CoRhAs₂ (space group No. 31); HISS+SOC; calculated VBM–CBM gap: 0.00 eV
Cs₂BaCl₂Br₂ (space group No. 139), using the Cs₂PbCl₂Br₂ cell parameters; r2SCAN; lowest optical-branch frequency at the BZ center (negative for an imaginary mode): -44.38 cm-1; ⟨ε_∞⟩: 2.583; isotropically averaged refractive index n(λ → ∞): 1.607; optical anisotropy Δn (n_e − n_o): 0.030
IO2F (space group Cc), +1% biaxial strain in the (010) plane; rVV10; lowest optical-branch frequency at the BZ center (negative for an imaginary mode): 83.72 cm-1
ScInS₃ (space group No. 11), under uniaxial strain of +1.5% in the [010] direction; PET-OMat-S+D3(BJ) (machine-learned potential) (remark: without LO-TO splitting); ω_max(Γ): 361 cm-1
PbAg₂S₂ (space group No. 164); PET-MAD-S 1.6 (machine-learned potential); C44: 18.45 GPa; Hill-averaged Poisson ratio: 0.380; v_L (polycrystal): 3.353 km s⁻¹; shear sound speed (polycrystalline): 1.475 km s⁻¹; θ_D^el: 175.7 K
Li₂TlAsBr₆ (space group No. 148); MACE-MPA-0 (machine-learned potential); V/N: 32.4 A^3/atom
MgZn₂O₃ (space group No. 119), (001) biaxial strain, ε = -2%; PBEsol; V/N: 11.7 A^3/atom
LaScGa2 (space group Cmmm); HSE06; V/N: 22.6 A^3/atom